Calculated properties

Q: What does HSE give for a neutral F vacancy defect (next to 2 Li and 1 Mn) in Li₂MnF₅ (lithium manganese fluoride) (space group C2/c) (supercell size: 32 atoms)?
A: The mean outward shift of the defect site's first shell of neighbours is 0.251 Å and the largest shift of a host atom is 0.403 Å.

Q: What does r²SCAN give for a neutral O vacancy defect in barium cuprate (BaCuO₂) (space group P3₁21) (supercell size: 36 atoms)?
A: The mean outward shift of the defect site's first shell of neighbours is 0.233 Å and the largest shift of a host atom is 0.419 Å.

Task: estimate the r²SCAN result for a neutral Cu-on-Al antisite defect (8-fold site) in Sc-Ti-Cu-Al compound ScTiCu₄Al₂ (space group P4/mmm) (supercell size: 32 atoms).
Answer: mean outward shift of the defect site's first shell of neighbours -0.009 Å and largest shift of a host atom 0.052 Å

Task: estimate the r²SCAN result for a neutral Sn-on-Zr antisite (4-fold site) in Zr6AuSn2 (space group P31m) (27-atom cell).
Answer: mean outward shift of the defect site's first shell of neighbours 0.070 Å and largest shift of a host atom 0.112 Å

Task: estimate the r²SCAN result for a neutral Al vacancy defect (site 4 of 4) in ordered AlAs₀.₂₅Sb₀.₇₅ (space group P3m1) (supercell size: 72 atoms).
Answer: mean outward shift of the defect site's first shell of neighbours -0.274 Å and largest shift of a host atom 0.285 Å

Q: What does r²SCAN give for a neutral Mg vacancy in Mg2AuIn (space group P4/mmm) (32-atom cell)?
A: The mean outward shift of the defect site's first shell of neighbours is -0.043 Å and the largest shift of a host atom is 0.165 Å.

Q: What does r²SCAN give for a neutral Co vacancy defect in Rb₂CoNi₂S₄ (rubidium cobalt nickel sulfide) (space group Fmmm) (supercell size: 36 atoms)?
A: The mean outward shift of the defect site's first shell of neighbours is 0.192 Å and the largest shift of a host atom is 0.237 Å.

Q: What does r²SCAN give for a neutral Ge vacancy defect (site 2 of 5) in Si₆Ge₅Sn (space group Pm) (supercell size: 24 atoms)?
A: The mean outward shift of the defect site's first shell of neighbours is -0.641 Å and the largest shift of a host atom is 2.484 Å.

Q: What does r2SCAN+D3(BJ) give for a neutral S vacancy defect (site 7 of 7) in TiMo₃S₇Se (space group Pm) (supercell size: 24 atoms)?
A: The mean outward shift of the defect site's first shell of neighbours is -0.014 Å and the largest shift of a host atom is 0.048 Å.

Task: estimate the GGA-PBEsol result for a neutral Ge vacancy defect in GeSeTe (space group C2) (supercell size: 36 atoms).
Answer: mean outward shift of the defect site's first shell of neighbours -0.486 Å and largest shift of a host atom 2.196 Å

Q: What does r²SCAN give for a neutral Cu vacancy defect (3-fold site) in Cu₈O₇ (copper oxide) (space group I-4m2) (supercell size: 30 atoms)?
A: The mean outward shift of the defect site's first shell of neighbours is 0.207 Å and the largest shift of a host atom is 0.320 Å.

Q: What does r2SCAN+D3(BJ) give for a neutral Se vacancy defect (site 1 of 7) in TiPt₄S₃Se₇ (space group P3m1) (supercell size: 45 atoms)?
A: The mean outward shift of the defect site's first shell of neighbours is -0.002 Å and the largest shift of a host atom is 0.137 Å.

Task: estimate the r²SCAN result for a neutral Y-on-Pd antisite (13-fold site) in CaYPd8B2 (space group P-31m) (36-atom cell).
Answer: mean outward shift of the defect site's first shell of neighbours 0.079 Å and largest shift of a host atom 0.451 Å

Task: estimate the r2SCAN+D3(BJ) result for a neutral Se vacancy defect (site 1 of 3) in ordered GaSe₀.₇₅S₀.₂₅ (space group P-6m2) (supercell size: 48 atoms).
Answer: mean outward shift of the defect site's first shell of neighbours -0.346 Å and largest shift of a host atom 0.349 Å

Q: What does r²SCAN give for a neutral N vacancy defect (site 4 of 4) in Sc₅Ga₂N₇ (scandium gallium nitride) (space group C2/m) (supercell size: 42 atoms)?
A: The mean outward shift of the defect site's first shell of neighbours is 0.061 Å and the largest shift of a host atom is 0.098 Å.

Q: What does r²SCAN give for a neutral W vacancy in W2Mo2Ir3Pt (space group Pmm2) (32-atom cell)?
A: The mean outward shift of the defect site's first shell of neighbours is -0.027 Å and the largest shift of a host atom is 0.109 Å.